Task: estimate the r2SCAN meta-GGA result for the Σ43 (761)[-111] symmetric tilt grain boundary in bcc Ta (remark: may depend on the cell's size).
Answer: nearest-neighbour Ta–Ta spacing (minimum) 2.61 angstrom

Q: What does r²SCAN ΔSCF on r²SCAN+rVV10 geometries give for an F atom (bonded to 3 Mo of the surface; one of 3 alike) of reacted ClF3 (split into Cl (on Mo) and 3 × F (on Mo)) on clean Mo(110) (coverage = 0.89/nm2) (remark: not checked against measurements; other products may be lower)?
A: The F 1s binding energy shift relative to the average over inequivalent F atoms bonded to Cl in gas-phase ClF₃, with the adsorbate-free surface's work function added is -3.89 eV, the initial-state part of the F 1s shift (relative to F bonded to Cl in gaseous ClF3, the mean over its unlike such atoms, after adding the adsorbate-free surface's work function) is -0.68 eV and the final-state (screening) part of the F 1s shift (relative to F bonded to Cl in gaseous ClF3, the mean over its unlike such atoms, after adding the adsorbate-free surface's work function) is -3.21 eV.

Q: What does LC-ωPBE-D3(BJ)/SMD//B3LYP-D4 give for the aqueous cleavage of the Ge-Ge bond of GeF3-GeH3 (a cluster model of germanium) by HF (3 further explicit waters, etchant at 1 mol/L, associative path) (remark: this method missed its lab check; ωB97M-V's barriers for Ge and SiGe are far above those from measured etch rates)?
A: The Gibbs energy of activation at 25 °C taken as the largest increase from the reactants or any preceding minimum is 188.3 kJ mol⁻¹ and the decadic logarithm of the Eyring–Polanyi rate per bond in s⁻¹ at 25 °C with etchant at 1 mol dm⁻³ is -20.2.

Task: estimate the r2SCAN meta-GGA result for a zb-Al₀.₆₇Sc₀.₃₃N supercell with Be substituted at 18.8% of the cation positions and 6.25% of the N positions emptied to compensate (cell and ions relaxed to zero stress, single Al₂₃Sc₁₆Be₉N₄₅ SQS cell) (remark: not checked against measurements).
Answer: lattice parameter a 4.493 angstrom

Q: What does r2SCAN meta-GGA give for the Mo_Cu-H_i pair in Cu (copper) [Fm-3m] (108-site supercell, pair separation 1.87 Å, 4 common host neighbors, H coordinated by 5 Cu) (remark: not checked against measurements)?
A: The binding energy Eb (positive values indicate an attractive interaction) is 0.216 eV.

Q: What does B2GP-PLYP-D3(BJ)//ωB97X-D3(BJ) give for the gas-phase dissociation BCl2(NHtBu) → BCl2 + NHtBu (remark: not checked against measurements)?
A: The 0 K bond dissociation energy is 5.54 eV.

Task: estimate the r²SCAN-D4//ωB97X-D3(BJ) result for the reactant complex of the gas-phase ligand exchange WOCl4 + SiH(CH3)3 → WH(O)Cl3 + SiCl(CH3)3 (singlet) (remark: not checked against measurements).
Answer: relative enthalpy at 298 K (vs. separated reactants) -35.0 kJ mol⁻¹

Task: estimate the r2SCAN meta-GGA result for Co substituting for Al at the Σ5 (210)[001] symmetric tilt grain boundary in L12 Al3Sc (most stable site, one solute atom per 1.12 nm²).
Answer: d_min(Co-Al) at the Co solute 2.38 angstrom, d_min(Co-Sc) at the Co solute 3.02 angstrom, Hirshfeld-partitioned magnetic moment of solute Co 0.00 μB and Voronoi polyhedral volume of the Co solute atom 15.9 Å3

Task: estimate the transition-state theory on ωB97M-V//PBE0-D3(BJ) result for the gas-phase reaction Co(MeCp)(CO)2 + NH3 → Co(NH2)(CO)2 + MeCpH (remark: not checked against measurements; the products need a change of spin; the barrier from the reactants' complex may be much higher).
Answer: log10(k′/s⁻¹), with k′ the pseudo-first-order rate constant at 100 Pa co-reactant and 200 °C -18.9, log10(k′/s⁻¹), with k′ the pseudo-first-order rate constant at 100 Pa co-reactant and 300 °C -15.2 and log10(k′/s⁻¹), with k′ the pseudo-first-order rate constant at 100 Pa co-reactant and 400 °C -12.6

Task: estimate the r²SCAN+rVV10 result for the reaction O-H* + Hf(NMe2)4 → O-Hf(NMe2)3* + HNMe2 (Hf(NMe2)4 = tetrakis(dimethylamido)hafnium) at a full inhibitor layer of 3-hexyne (bound by hexyne + H* → C6H11*; 2.5 per nm²) on a-HfO₂ (6.7 OH/nm²) (1.19 nm² supercell) (remark: not checked against measurements; a surface atom is drawn up, over an unknown barrier; an unconfirmed saddle; one patch of a glass that a learned potential made; the top may be a constrained point on the way into the layer).
Answer: transition-state level, with the zero of energy at the separated reactants 0.83 eV, activation energy from the adsorbed state 1.60 eV and transition-state destabilization by the inhibitor (positive if raised), inhibited minus uninhibited surface at their respective best sites 2.88 eV

Task: estimate the DD-PBE0 on HSE06 geometries result for a Ti interstitial (Tiᵢ) in wurtzite gallium nitride (charge +3, spin 1/2, about Cs symmetry, nucleus: Ga with 4 N at 1.84 to 2.04 Å and 1 Ti at 2.51 Å, 2.51 Å from the atom with the most spin, mean of 2 alike) (remark: the isotropic part lacks core polarization).
Answer: isotropic hyperfine parameter a(⁶⁹Ga) -13.1 MHz and b(⁶⁹Ga) (axial hf term, A∥ = a + 2b) 1.42 MHz

Q: What does r2SCAN meta-GGA give for an O atom (bonded to 2 In and 1 Ga; 3.09 Å from the defect) at interstitial H (charge +1; as a hydroxyl; nearest metals Zn at 2.6 Å, Ga at 2.6 Å, Zn at 2.7 Å, In at 2.8 Å and In at 3.2 Å) in amorphous InGaZnO4 (cooled at 3 K/ps) (remark: such values missed their lab check; a learned potential made the glass; includes a lasting rearrangement of the glass)?
A: The C_Q (e²qQ/h) of ¹⁷O is 4.81 MHz and the asymmetry parameter η of the electric field gradient tensor is 0.28.